According to r2SCAN+U, AgCd2CoF8 in Cmmm has a mean Bader charge (Ag) of 1.13 e, a mean Bader charge (Cd) of 1.53 e, a mean Bader charge (Co) of 1.74 e and a mean Bader charge (F) of -0.74 e.